With rev-vdW-DF2, we obtain for the Si2Cl6* → SiCl2SiCl3* + Cl* step on IrSi(011) with Si termination, axes b < a < c, and 19.1 Ir per nm² preadsorbed (cell cross-section 1.57 nm^2) (remark: the surface itself rearranges; the saddle is mainly another motion than the bond's breaking) a silicon-chlorine distance in the activated complex (bond being broken) of 2.08 Å, a rigid-slab imaginary frequency at the first-order saddle point, given as a positive number of 38 cm⁻¹, a net Bader charge of the adsorbate at the transition state of 0.03 e and a zero-point energy contribution to the forward activation barrier of -0.01 eV.